Simulation summary

Task: estimate the GGA-PBEsol result for a platinum-for-copper substitution (Pt_Cu) (next to 3 Ca and 6 Mg) in trigonal CaMgCu in P31m (sublattice concentration 1/18).
Answer: DOS within ~0.4 eV of E_F 0.601 states/eV per atom

Task: estimate the HSE06 hybrid DFT result for a selenium-for-phosphorus substitution (Se_P) (site 2 of 2) in orthorhombic La4P3F in Cmmm (sublattice concentration 1/12) (remark: doubtful: the cells may differ in a second way, such as a distortion that only some of them made, so their differences needn't come from the stated change).
Answer: DOS within ~0.4 eV of E_F 0.356 states/eV per atom

Task: estimate the HISS result for monoclinic TaPd3 in P21/m.
Answer: DOS within ~0.4 eV of E_F 0.312 states/eV per atom

Q: What does r2SCAN meta-GGA give for a neutral iridium vacancy defect (Vac_Ir) in cubic CrFe4Ir in F-43m (24-atom simulation cell) (remark: doubtful: the cells may be in different spin or electronic states, so their differences needn't come from the stated change)?
A: The DOS within ~0.4 eV of E_F is 1.002 states/eV per atom, the spin polarisation in the vicinity of the Fermi level is 16.39 %, the net spin magnetization integrated over the cell is 48.62 μ_B and the maximum site-projected spin moment is 2.559 μ_B.

Task: estimate the GGA-PBEsol result for a copper-for-silver substitution (Cu_Ag) in orthorhombic Y5Rh2Ag in Fmmm (sublattice concentration 1/4).
Answer: DOS within ~0.4 eV of E_F 0.911 states/eV per atom

Task: estimate the HSE06 hybrid DFT result for a palladium-for-platinum substitution (Pd_Pt) in monoclinic Ir3Pt in C2/m (sublattice concentration 1/9).
Answer: DOS within ~0.4 eV of E_F 0.811 states/eV per atom

Task: estimate the HISS result for a neutral tantalum vacancy defect (Vac_Ta) in cubic TaTi3C4 in Pm-3m (32-atom simulation cell).
Answer: DOS within ~0.4 eV of E_F 0.169 states/eV per atom

Task: estimate the WC result for a neutral yttrium-on-strontium antisite defect (Y_Sr) in tetragonal SrLaY2Co in P4/mmm (30-atom simulation cell).
Answer: DOS within ~0.4 eV of E_F 1.269 states/eV per atom

Task: estimate the r2SCAN+SOC result for tetragonal ZrRhAl5 in P4/mmm.
Answer: DOS within ~0.4 eV of E_F 0.288 states/eV per atom

Q: What does DFT-LDA give for triclinic GeSb3Se6 in P1?
A: The DOS within ~0.4 eV of E_F is 0.484 states/eV per atom.

Task: estimate the r2SCAN meta-GGA result for a neutral iron-on-niobium antisite defect (Fe_Nb) in cubic NbFeCo4 in F-43m (24-atom simulation cell).
Answer: DOS within ~0.4 eV of E_F 1.012 states/eV per atom, spin polarisation in the vicinity of the Fermi level -56.86 %, net spin magnetization integrated over the cell 40.04 μ_B and maximum site-projected spin moment 3.194 μ_B

Task: estimate the r2SCAN meta-GGA result for a neutral Cu vacancy in Zr3NbCu2 in P4/mmm (24-atom cell).
Answer: DOS within ~0.4 eV of E_F 1.150 states/eV per atom

Q: What does GGA-PBEsol give for tetragonal Sc4RhPd3 in P4/mmm?
A: The DOS within ~0.4 eV of E_F is 0.678 states/eV per atom.

Q: What does optPBE-vdW give for a vanadium-for-niobium substitution in tetragonal Hf4NbC4 in I4/m (sublattice concentration 1/4)?
A: The DOS within ~0.4 eV of E_F is 0.406 states/eV per atom, the spin polarisation in the vicinity of the Fermi level is 6.40 %, the net spin magnetization integrated over the cell is 1.448 μ_B and the maximum site-projected spin moment is 1.098 μ_B.

Q: What does HSE06 hybrid DFT give for Ni3GeSi2 in P21/m?
A: The DOS within ~0.4 eV of E_F is 0.235 states/eV per atom.

Task: estimate the v2-sregTM result for a neutral tantalum vacancy defect (Va_Ta) in tetragonal HfTaV2Ge2 in P4mm (24-atom simulation cell).
Answer: DOS within ~0.4 eV of E_F 0.545 states/eV per atom

Q: What does r2SCAN meta-GGA give for Pb substituting for Ag in Y2PdAg in Fm-3m (12.5% Pb)?
A: The DOS within ~0.4 eV of E_F is 0.617 states/eV per atom.

Q: What does mBEEF give for a neutral rhodium vacancy defect (Vac_Rh) in cubic MgRhPdGa in F-43m (32-atom simulation cell)?
A: The DOS within ~0.4 eV of E_F is 0.360 states/eV per atom.

Task: estimate the GGA-PBEsol result for ZrFeRhGa in F-43m.
Answer: DOS within ~0.4 eV of E_F 0.352 states/eV per atom

Q: What does r2SCAN+D3(BJ)-ATM+SOC give for triclinic ScCu5Ga6Si in P1 (intermediate pair configuration)?
A: The DOS within ~0.4 eV of E_F is 0.250 states/eV per atom.

Q: What does MS1 give for trigonal TiNi3Zn2 in P-3m1?
A: The DOS within ~0.4 eV of E_F is 0.663 states/eV per atom.

Q: What does rVV10 give for triclinic ordered Hf0.6Zr0.4S1.2Te0.8 in P1 (remark: doubtful: it relaxed to a cell whose proportions differ from the given one's by over 8%)?
A: The DOS within ~0.4 eV of E_F is 0.237 states/eV per atom.

Q: What does WC give for a neutral aluminum-on-phosphorus antisite defect (Al_P) in NiAs-type aluminum monophosphide (72-atom simulation cell)?
A: The DOS within ~0.4 eV of E_F is 0.151 states/eV per atom.

Task: estimate the HISS result for a titanium-for-hafnium substitution (Ti_Hf) (site 2 of 3) in rhombohedral Hf6C5 in R-3m (sublattice concentration 1/18).
Answer: DOS within ~0.4 eV of E_F 0.315 states/eV per atom

Task: estimate the HSE03 result for a germanium-for-gallium substitution (Ge_Ga) in trigonal In2GaAs2Sb in P-3m1 (sublattice concentration 1/4).
Answer: DOS within ~0.4 eV of E_F 0.408 states/eV per atom

Task: estimate the r2SCAN meta-GGA result for Ga substituting for Al in Sr3HfAl2O9 in P-3m1 (25% Ga).
Answer: DOS within ~0.4 eV of E_F 0.601 states/eV per atom

Task: estimate the r2SCAN meta-GGA result for Sc4PdAu2Ga in R-3m.
Answer: DOS within ~0.4 eV of E_F 0.649 states/eV per atom

Task: estimate the HSE06 hybrid DFT result for Cl substituting for O (4-fold site) in BaNb4O6 in Cmmm (1 in 18).
Answer: DOS within ~0.4 eV of E_F 0.188 states/eV per atom

Q: What does DFT-LDA give for an antimony-for-tellurium substitution (Sb_Te) (site 1 of 4) in triclinic HfZr2Se2Te4 in P1 (sublattice concentration 1/16)?
A: The DOS within ~0.4 eV of E_F is 0.271 states/eV per atom.

Q: What does GGA-PBEsol give for tetragonal Mo5B2P in I4/mcm?
A: The DOS within ~0.4 eV of E_F is 0.641 states/eV per atom, the arithmetic mean of the Voigt and Reuss shear moduli is 131.5 GPa, the E_VRH is 344.0 GPa, the single-crystal elastic constant C11 is 492.4 GPa, the single-crystal elastic constant C12 is 186.2 GPa and the single-crystal elastic constant C13 is 238.1 GPa.

Q: What does HSE06 hybrid DFT give for neutral interstitial carbon (C_i) in tetragonal PtPd3 in I4/mmm (32-atom simulation cell)?
A: The DOS within ~0.4 eV of E_F is 1.062 states/eV per atom.

Q: What does HSE06 hybrid DFT give for tetragonal Ti2Te in I4/mmm?
A: The DOS within ~0.4 eV of E_F is 0.537 states/eV per atom.